According to LAK on r2SCAN geometries, an O atom (bonded to 1 In and 2 Ga; 3.02 Å from the defect) at an O vacancy (charge +2; the missing O was bonded to 2 In and 1 Ga; nearest metals In at 2.3 Å, In at 2.5 Å, Ga at 3.0 Å, In at 3.2 Å and Ga at 3.4 Å) in amorphous InGaZnO4 (remark: such values missed their lab check; a learned potential made the glass) has a ¹⁷O QCC (C_Q) of 5.07 MHz. According to HSE06 ΔSCF on r2SCAN+rVV10 geometries, a C atom (bonded to O and 2 C; one of 2 alike) of intact adsorbed acetylacetone (enol) on amorphous HfO2 with 6.7 OH per nm² (coverage 0.84 per nm²) (remark: its lab check passed, but had no case like this; one small patch, and a learned potential made the glass; less sure, as electrons probably drifted into a level that the hole pulls down) has a binding energy E$_b$ of the carbon 1s level with respect to the vacuum level of the surface without adsorbates (calibrated to one measured line) of 292.59 eV. According to ωB97M-V//ωB97X-D3(BJ), the reaction Te(OH)$_2$(g) + e⁻ → Te(OH)⁺(g) + OH(g) + 2e⁻ (remark: not checked against measurements) has a thermodynamic threshold energy at 0 K of 11.43 eV. At the DFT (r2SCAN) level, Mo in an interstitial position in Pb$_2$ZrTiO$_6$ (R3m, rhombohedral) (remark: this charge state isn't settled) shows a d$_{min}$(Mo–O), q = +6 of 1.85 Å, a d$_{min}$(Mo–O), q = +5 of 1.90 Å, a d$_{min}$(Mo–O), q = +4 of 1.96 Å, a d$_{min}$(Mo–O), q = +3 of 2.05 Å, a d$_{min}$(Mo–O), q = +2 of 2.08 Å and a d$_{min}$(Mo–O), q = +1 of 2.13 Å. According to DFT (LDA), the perovskite polymorph of CaZrO$_3$ ((001)-oriented film under +2% biaxial strain, space group P21/m, pseudocubic setting with a ≤ b) (remark: the same calculation in r2SCAN+rVV10 missed its lab check; r2SCAN+rVV10 missed a lab check of how strain shifts anatase's soft mode) has an a-axis soft-mode frequency of 111 cm⁻¹, a soft-mode frequency along the b axis of 55 cm⁻¹, a soft-mode frequency along the c axis of 166 cm⁻¹, an a-axis soft-mode contribution normalized to the a-axis ionic dielectric constant of 0.35, a soft-mode fraction of the ionic dielectric constant along b of 0.84 and a fractional soft-mode contribution to ε$_{ion}$ along c of 0.11. At the r2SCAN+rVV10 level, the reaction N-H* + MoO2Cl2 → N-MoO2Cl* + HCl at a full inhibitor layer of HCOOH (bound by HCOOH + NH2* → CHO2* + NH3; 4.3 per nm²) on a-Si$_3$N$_4$ with an areal density of 4.3 per nm² for NH$_2$ and 4.3 per nm² for NH (surface cell area 1.16 nm²) (remark: not checked against measurements; its edge-sharing tetrahedra may be unusually reactive; one patch of a glass that a learned potential made; the slab has a lower form) shows an energy of the adsorbed products relative to the separated reactants of -0.57 eV. At the r2SCAN ΔSCF on r2SCAN+rVV10 geometries level, an F atom (bonded to 2 Al of the surface) of reacted CF2 (split into CF (on Al and Ni) and F (on Al)) on bare NiAl(110) (coverage 1.08 per nm²) (remark: not checked against measurements; other products may be lower) shows a ΔBE(F 1s) vs. F bonded to C in CF$_2$(g) (adsorbate-free surface work function Φ added) of -5.84 eV, a F 1s XPS shift due to initial-state effects, relative to C-bound F in CF$_2$ vapor, after adding the work function of the surface without adsorbate of -1.86 eV and a F 1s BE shift due to final-state effects, referenced to F bound to C in CF$_2$ vapor (WF of the adsorbate-free surface added to the BE) of -3.98 eV. According to harmonic transition-state theory on rev-vdW-DF2, Si$_3$H$_8$* → SiH$_3$SiH$_2$SiH$_2$* + H* on the Si-terminated NbSi$_2$(10-12) surface (remark: this method missed its lab check on barriers; it probably has a faster way to split) has a log10 of the forward rate coefficient in s⁻¹ at 200 °C of 13.0, a log10 of the forward rate coefficient in s⁻¹ at 300 °C of 13.0, a log10 of the forward rate coefficient in s⁻¹ at 400 °C of 13.0, a common logarithm of the rate constant of the back reaction in s⁻¹ per site, at 300 °C and unit coverages of 6.7 and a log10 of the reaction probability per gas-surface collision at 300 °C of 0.0. At the r2SCAN on r2SCAN+rVV10 geometries level, a surface Zr atom (bonded to 6 O, and to O of the adsorbate; 1.7 Å below the adsorbate-free surface's top heavy atom; one of 2 alike) beside the adsorbed product of the step OH* + CF3COOH → O2CCF3* + H2O on surface-hydroxylated m-ZrO$_2$(-111) (4.5 OH_br/nm²) (adsorbed at an areal density of 0.75/nm²) (remark: the product may have lower forms) shows an initial-state Bader charge of Zr (no core hole) of 2.65 e, a final-state Bader charge of Zr, including the core-hole charge of 2.70 e and a highest minus lowest initial-state Zr 3d5/2 core-level shift (CLS) among like atoms of 0.19 eV. According to ωB97M-V/SMD//B3LYP-D4, hydrolytic cleavage of the tantalum–oxygen bond of the Ta$_2$O$_5$ model compound TaO(OH)$_2$-OTaO(OH)$_2$ by H2O in an aqueous medium (hydrolysis in pure H₂O, 3 explicit waters in addition to the reactants) (remark: this method missed its lab check; the metal has fewer neighbors than in many solids, so may react far more easily than its film; the metal may hold too few waters; ωB97M-V's barriers on metals are below measured ones; forms with a further bridge, which can be much lower, were left out) has an overall free-energy barrier ΔG‡ (25 °C, largest climb from the reactants or any earlier minimum) of 62.4 kJ/mol and a log10(k$_{Eyring}$/s⁻¹) per bond at 25 °C in pure water of 1.9. At the transition-state theory on optB88-vdW//r2SCAN+rVV10 level, HfCl4 adsorbed on a full inhibitor layer of butanethiol (bound by BuSH → C4H9S* + H*; 5.1 per nm²) on bare C54-TiSi2(001) (1.57 nm² cell) (remark: not checked against measurements; the slab has a lower form; with estimated vibrations) shows a log10 k$_{des}$ (k$_{des}$ in s⁻¹) for desorption of the intact molecule at 150 °C of 11.2, a log10 k$_{des}$ (k$_{des}$ in s⁻¹) for desorption of the intact molecule at 250 °C of 12.2 and a log10 k$_{des}$ (k$_{des}$ in s⁻¹) for desorption of the intact molecule at 350 °C of 12.9. According to scalar-relativistic Hartree-Fock, a two-atom system of uncharged S and Mo in free space (energies in the center-of-mass system, classical scattering by the repulsive branch of the lowest state identified) (remark: not checked against measurements) has a momentum-transport cross section for collisions at 100 eV of 3.95 Å², a momentum-transport cross section for collisions at 300 eV of 2.39 Å², a momentum-transport cross section for collisions at 1000 eV of 1.19 Å² and a momentum-transport cross section for collisions at 3000 eV of 0.569 Å². According to PBEsol + Landauer transport, the (21-31) twin GB in TiB$_2$ (AlB$_2$ prototype) (remark: the same calculation in r2SCAN missed its lab check on pure metals' clean boundaries; its magnetic state is unsure) has a specific resistance for spin-up electrons of 8.80 fΩ m² and an AR_↓ of 10.2 fΩ m². According to HSE06 (relaxed in HSE06) + transition-state theory with r2SCAN prefactors, one H sitting in an O vacancy of amorphous In-Ga oxide having In:Ga = 1:1 (averaged over sites) (remark: a learned potential made the glass; not checked against measurements; in r2SCAN it would probably ionise first at some sites) has a log₁₀ Γ (Γ in s⁻¹), minimum-barrier hop from metal-bonded H to hydroxyl, charge +1, T = 100 °C of -1.6, a log₁₀ Γ (Γ in s⁻¹), minimum-barrier hop from metal-bonded H to hydroxyl, charge +1, T = 250 °C of 2.6 and a log₁₀ Γ (Γ in s⁻¹), minimum-barrier hop from metal-bonded H to hydroxyl, charge +1, T = 400 °C of 5.0. At the rev-vdW-DF2 level, CH$_2$CNCH$_2$* dissociation to CH$_2$NC* + CH$_2$* on CoSi$_2$(111)-Si (remark: not checked against measurements) shows an energy change of the surface reaction, each species adsorbed on its own of 0.19 eV. According to DD-PBE0 on HSE06 geometries, F on O's site next to interstitial H in α-quartz SiO2 (P3221) (charge +1, spin 1/2, about C1 symmetry, nucleus: H with 1 Si at 1.98 Å and 2 O at 2.25 to 2.27 Å, part of the defect and with the most spin) (remark: this charge is never the stable one) has a ¹H isotropic hyperfine coupling constant of 1375 MHz, a ¹H anisotropic hyperfine constant b (A∥ = a + 2b) of 7.40 MHz and a spin-up minus spin-down electron count in the atom's Voronoi cell of 0.774 electrons.